We ran r²SCAN on In2S3 [I41/amd] and found that its formation energy is -0.77 eV per atom. Experimentally, it has a formation enthalpy of -355.8 kJ/mol, or -0.7375 eV/atom (298 K). When orthorhombic AuO3V [Imma] is calculated with r²SCAN, the volume is 16.8 Å³ per atom. When Hf11N15 [C2/m] is calculated with r²SCAN, the bulk modulus is 204 GPa. When rhombohedral Ga16Lu6Os6Si [R3m] is calculated with r²SCAN, the shear modulus is 69 GPa and the Young's modulus is 174 GPa. We ran r²SCAN on orthorhombic BIn3O6 [Pnma] and found that its density is 6.44 g/cm³, its energy above competing phases is 75 meV/atom and its cohesive energy is 5.04 eV/atom. We ran B3LYP on triclinic BeCaCd11O24Zn11 [P1] and found that its density is 5.78 g/cm³ and its energy above competing phases is 59 meV/atom. When tetragonal Ba2F2K2Nb10O17Zr2 [I4/mmm] is calculated with r²SCAN, the formation energy is -2.77 eV per atom. We ran r²SCAN on hexagonal BiNi2Te [P-6m2] and found that its magnetic moment is 0.00 μB per atom. We ran r2SCAN+rVV10 on hexagonal N2NaScSn [P63mc] and found that its magnetic moment is 0.00 μB per atom. We ran r²SCAN on α-Mg2V2O7 [P21/c] and found that its magnetic moment is 0.00 μB per atom. When Li2GaRhTi2O8 [Cmc21] is calculated with r²SCAN, the magnetic moment is 0.00 μB per atom. We ran r²SCAN on the (114) surface of Al3F11 [I41/amd] (remark: may be polar) and found that its surface energy is 0.96 J/m². We ran r²SCAN on monoclinic Ca2Cs2HfNb2O10 [P21/c] and found that its magnetic moment is 0.00 μB per atom. We ran r²SCAN on PdCu2Zn5 [I4/mmm] and found that its mean energy of a set of vacancies is 0.45 eV. When ScSeS [P-1] is calculated with r²SCAN, the volume is 21.5 Å³ per atom. We ran r²SCAN on a (10-12)-oriented hexagonal AlAuSr surface [P-6m2] and found that its surface energy is 0.81 J/m². When triclinic FeMo6O36Y17 [P1] is calculated with r2SCAN+U (remark: the magnetic order is undecided), the magnetic moment is 0.02 μB per atom. When a (11-20)-oriented rhombohedral CdO3Sn surface [R3c] is calculated with r²SCAN, the ionization energy is 6.75 eV. When a (021)-oriented orthorhombic RuTm3 surface [Pnma] is calculated with r²SCAN, the surface energy is 1.25 J/m². We ran r2SCAN+rVV10 on a (0001)-oriented rhombohedral K4Sb6Te6Ti9 surface [R-3m] and found that its work function is 2.84 eV. We ran r²SCAN on the (11-2) surface of Sr2ScNbO6 [P21/c] and found that its surface energy is 1.35 J/m². When hexagonal Al6GaSb7 [P63] is calculated with DD-r2SCANH with spin-orbit coupling, the computed band gap is 1.43 eV. We ran r²SCAN on tetragonal GeKSe3Sr3 [P-42m] (spin polarization neglected) and found that its density is 4.02 g/cm³ and its cohesive energy is 3.99 eV/atom. When a hydrogen interstitial defect in monoclinic Be13C5N2 [C2] is calculated with r2SCAN, against HSE06's band edges, the defect's donor level, below the conduction-band bottom is 1.48 eV, the defect's acceptor level, above the valence-band top is 0.77 eV, the defect's deepest level, from the nearer band edge is 0.77 eV and the formation energy of interstitial H⁺ at the valence-band top is 1.24 eV. When orthorhombic AlO5WY [Pbam] is calculated with r²SCAN, the volume is 11.4 Å³ per atom. We ran r2SCAN+rVV10 on GaAlP2 [I-42d] and found that its density is 3.25 g/cm³, its energy above competing phases is 4 meV/atom and its cohesive energy is 4.09 eV/atom. When tetragonal GaGe2Li8S16VZn4 [P-42m] is calculated with r2SCAN+rVV10, the magnetic moment is 0.00 μB per atom. When orthorhombic CoFeGeSbTa2 [I212121] is calculated with r2SCAN+rVV10, the formation energy is -0.31 eV per atom. When rhombohedral C4In3Ta6 [R-3m] is calculated with r²SCAN, the computed band gap is 0.00 eV. We ran r²SCAN on orthorhombic Au4Cd8Hg2Pd3Rh2 [Cmmm] and found that its magnetic moment is 0.00 μB per atom. We ran r²SCAN on the (100) surface of Fe4Sb2O9 [Pbam] and found that its surface energy is 0.71 J/m². When AcTaO4 [I41/a] is calculated with r²SCAN, the magnetic moment is 0.00 μB per atom.